Simulation summary

1. Ga3Sc2Sb5 (space group Imm2), on the lattice of Ga3Al2Sb5: vdW-DF-C09 direction-averaged hole mass mh (harmonic mean) 0.484 m0
2. Tl2ClBr (space group No. 166): GGA-PBEsol Hill shear modulus 7.44 GPa, Hill-averaged Young's modulus 20.07 GPa, elastic tensor component C11 32.32 GPa, elastic tensor component C12 14.46 GPa, elastic tensor component C13 20.02 GPa